Computed values

- CdHg<sub>3</sub>Zn<sub>4</sub>S<sub>8</sub> (P3m1): PET-OMat-S+D3(BJ) (machine-learned potential) energy of formation -0.6 eV/atom